Simulation summary

- α-cristobalite SiO2 cut along the (101) plane and hydroxylated to 4.9 Q³ Si–OH groups per nm², etch step (*CH2)SiF2(CH3) + HF(g) + NH3(g) → *CH3 + NH3(g) + SiF3(CH3)(g) (HF breaking the last Si-C back bond, with NH3 as the proton's relay), 1.63 nm² cell: r²SCAN+rVV10 (remark: a proton is already shared or passed in the adsorbed state; the saddle covers only a later part of the step) zero-point correction to the activation barrier (from the adsorbed state) -0.09 eV
- am-Al2O3 with 7.2 F per nm² of surface, ligand transfer F* + AlCl3 → Cl* + AlFCl2, which hands Cl to a top Al atom (originally bonded to 2 O and 2 F), 1.11 nm² cell: r²SCAN+rVV10 (remark: one patch of a glass that a learned potential made; the surface is metastable, as it has a lower form) zero-point correction to the activation barrier (from the adsorbed state) 0.00 eV, zero-point correction to the transition-state energy (relative to the separated reactants) 0.04 eV, zero-point correction to the adsorption energy before reaction 0.03 eV, zero-point correction to the reaction energy (from the separated reactants to the separated products) 0.00 eV
- amorphous HfO2 with 6.7 × 10¹⁴ OH groups/cm², reaction O-Zr(C5H5)(NMe2)2* + H2O → O-Zr(C5H5)(NMe2)(OH)* + HNMe2 (co-reactant's ligand exchange; following O-H* + ZrCp(NMe2)3 → O-Zr(C5H5)(NMe2)2* + HNMe2; the grafted Zr is bonded to one O and one OH of the surface), 1.19 nm² cell: r²SCAN+rVV10 (remark: one patch of a glass that a learned potential made) zero-point correction to the activation barrier (from the adsorbed state) -0.05 eV, zero-point correction to the transition-state energy (relative to the separated reactants) 0.04 eV, zero-point correction to the adsorption energy before reaction 0.10 eV, zero-point correction to the reaction energy (from the separated reactants to the separated products) 0.09 eV
- fluorine-passivated Si(100)-2×1 surface with one fluorine atom on each dimer atom, etch step F2(g) → F (on a further Si) + F (on the site's neighbour Si and the site's own Si), with the surface's Si-Si (the named bond) parted (the first reaction of F2 near the Si-Si back bond of (*Si)2(*SiF)SiF; biaxially strained by -2%), 1.14 nm² cell: r²SCAN+rVV10 zero-point correction to the activation barrier (from the adsorbed state) -0.01 eV, zero-point correction to the transition-state energy (relative to the separated reactants) -0.01 eV, zero-point correction to the adsorption energy before reaction 0.01 eV, zero-point correction to the reaction energy (from the separated reactants to the product) 0.05 eV